Calculated properties

| formula | case | theory | remark | result |
|---|---|---|---|---|
| amorphous HfO2 with 6.7 OH per nm², carrying the product of O-H* + Ru(cymene)(chd) → O-Ru(cymene)(chd·H)* | reaction Ru(cymene)(chd·H)* + H2 → Ru(chd·H)(H2)* + cymene (with the co-reactant's H-H bond parted), 1.19 nm² cell | ωB97M-V//r2SCAN+rVV10 | not checked against measurements; a structure isn't fully relaxed; one patch of a glass that a learned potential made | ΔE_rxn (separated reactants → adsorbed products) 0.23 eV; ΔE, separated reactants → separated products 1.10 eV; overall reaction energy, separated reactants to separated products (annealed surface) 0.51 eV; desorption energy of the gaseous by-product 0.87 eV |
| pristine TiN(100) | MoCl5 adsorbed on a full inhibitor layer of 1-octanethiol (bound by OctSH → C8H17S* + ½ H2; 5.6 per nm²), less one molecule per cell,, simulation cell cross-section 1.78 nm² | r2SCAN+rVV10 | the adsorbed precursor is ionized, so this holds only at about one per cell; the reference layer relaxed to a lower form | d_min(Cl_molecule–H_inhibitor) 2.75 angstrom; vertical distance of the precursor's Mo above the undisturbed layer's highest heavy atom 1.3 angstrom; Bader charge of the adsorbate -0.41 e |
| bare Ru(0001) slab | reaction [C5H14NSi]* + HfCp2Me2 → Me* + [C5H14NSi]Hf(C5H5)2Me* (HfCp2Me2 = bis(cyclopentadienyl)dimethylhafnium) at a full inhibitor layer of (dimethylamino)trimethylsilane (bound by SiMe3(NMe2) → SiC5H14N* + ½ H2; 1.9 per nm²), less one molecule per cell,, 1.57 nm² surface unit cell, gas-phase pressure of 10 Pa | transition-state theory on rev-vdW-DF2//r2SCAN+rVV10 | not checked against measurements; from a constrained structure, not a true saddle; with estimated vibrations | log k (base 10, k in s⁻¹) for the surface reaction from the adsorbed state at 250 °C -11.0 |
| amorphous Al2O3 with a surface F density of 7.2 nm⁻² | reaction F* + Hf(MeCp)2Me(OMe) → Me* + Hf(MeCp)2F(OMe) (Hf(MeCp)2Me(OMe) = methoxo(methyl)bis(methylcyclopentadienyl)hafnium), simulation cell cross-section 2.22 nm² | rev-vdW-DF2//r2SCAN+rVV10 | not checked against measurements; one patch of a glass that a learned potential made; other bonds change too; the slab has a lower form | ΔE, separated reactants → separated products -0.08 eV; desorption energy of the gaseous by-product 1.00 eV |
| (NH2 + H)/Si(100)-(2×1) (1 NH2 and 1 H per dimer, all NH2 on the same side of the row) | Mo(CO)6 adsorbed, simulation cell cross-section 1.18 nm² | transition-state theory on r2SCAN+rVV10 | not checked against measurements | common logarithm of k_des in s⁻¹ for the molecularly adsorbed species leaving intact at 150 °C 12.4 |
| amorphous SiO2 with 4.1 OH per nm² | reaction O-H* + AlH3(NMe3) → O-AlH2(NMe3)* + H2 (AlH3(NMe3) = trihydrido(trimethylamine)aluminium) at a full inhibitor layer of (dimethylamino)trimethylsilane (bound by SiMe3(NMe2) + H* → SiC3H9* + C2H7N; 2.8 per nm²), less one molecule per cell,, 1.45 nm² cell, gas at 10 Pa | transition-state theory on HSE06-D3(BJ)//r2SCAN+rVV10 | not checked against measurements; one patch of a glass that a learned potential made; the slab has a lower form; with estimated vibrations | log10 of net reaction events per site per second at 150 °C, disregarding competing reactions -3.8; log10 of net reaction events per site per second at 250 °C, disregarding competing reactions -3.2; log10 of net reaction events per site per second at 350 °C, disregarding competing reactions -2.9 |
| bare W(110) | tetrakis(dimethylamido)zirconium adsorbed on a full inhibitor layer of aniline (bound by aniline → C6H6N* + ½ H2; 2.7 per nm²), 1.48 nm² cell, gas at 10 Pa | transition-state theory on optB88-vdW//r2SCAN+rVV10 | not checked against measurements; with estimated vibrations | lg θeq for molecular adsorption at 250 °C, with no reactions considered -4.7 |
| amorphous MoO3 with 4.1 OH per nm² (a model of molybdenum's native oxide), carrying the product of O-H* + Mo(NMe2)4 → O-Mo(NMe2)3* + HNMe2 | reaction Mo(NMe2)3* + H2 → MoH(NMe2)2* + HNMe2, 1.46 nm² cell, gas at 10 Pa | transition-state theory on rev-vdW-DF2//r2SCAN+rVV10 | not checked against measurements; a spin crossing wasn't calculated; includes a rearrangement of the surface; its electronic state is in doubt; one patch of a glass that a learned potential made; the precursor's own reaction is doubtful | Arrhenius parameter Ea for the rate constant from the adsorbed state at 250 °C 0.95 eV; log k (base 10, k in s⁻¹) for the surface reaction from the adsorbed state at 250 °C 3.2 |
| bare Cu(111) slab | H2O adsorbed on a full inhibitor layer of (dimethylamino)dimethyl(octyl)silane (bound by SiMe2(nOct)(NMe2) → SiC12H28N* + ½ H2; 1.3 per nm²), simulation cell cross-section 1.48 nm² | transition-state theory on optB88-vdW//r2SCAN+rVV10 | r2SCAN+rVV10 missed its lab check on layers' densities and losses | Arrhenius activation energy of molecular desorption at 250 °C 0.23 eV; common logarithm of k_des in s⁻¹ for the molecularly adsorbed species leaving intact at 150 °C 11.6; common logarithm of k_des in s⁻¹ for the molecularly adsorbed species leaving intact at 250 °C 12.2; common logarithm of k_des in s⁻¹ for the molecularly adsorbed species leaving intact at 350 °C 12.5; common logarithm of k_des in s⁻¹ for the molecularly adsorbed species leaving intact at 450 °C 12.7 |
| O-Ru(EtCp)*-modified a-TiO2 (4.1 OH per square nanometre), the chemisorbed product of O-H* + Ru(EtCp)(NC4H4) → O-Ru(EtCp)* + pyrrole | reaction Ru(EtCp)* + H2 → RuH* + EtCpH, 1.46 nm² surface unit cell, gas-phase pressure of 10 Pa | transition-state theory on optB88-vdW//r2SCAN+rVV10 | not checked against measurements; from a constrained structure, not a true saddle; one patch of a glass that a learned potential made; with estimated vibrations | log10 of net reaction events per site per second at 150 °C, disregarding competing reactions -14.8; log10 of net reaction events per site per second at 250 °C, disregarding competing reactions -11.0; log10 of net reaction events per site per second at 350 °C, disregarding competing reactions -8.5; log10 of net reaction events per site per second at 450 °C, disregarding competing reactions -6.8 |
| wurtzite CoO(0001) with 5.7 bridging OH per nm² (a model of cobalt's native oxide), carrying the product of RuCp2 → C10H9Ru* + H* (by C-H scission, and then H2O leaves to the gas, taking the surface's OH with it) | reaction Ru(C5H5)(C5H4)* + H2 → RuH(C5H4)* + CpH, simulation cell cross-section 1.40 nm² | r2SCAN+rVV10 | the precursor's own reaction is doubtful | length of the Ru-H bond created by the reaction, measured in the product 1.65 angstrom |
| amorphous Si3N4 with surface densities of 4.3 NH2 and 4.3 NH per nm² | reaction CCTBA → Co2(CO)5(C6H10)* + CO (CCTBA = dicobalt hexacarbonyl tert-butylacetylene), simulation cell cross-section 1.16 nm² | ωB97M-V//r2SCAN+rVV10 | r2SCAN+rVV10 missed its lab check on barriers; its edge-sharing tetrahedra may be unusually reactive; its electronic state is in doubt; one patch of a glass that a learned potential made; the reference surface relaxed to a lower form; the slab has a lower form | ETS relative to the separated reactants 0.23 eV |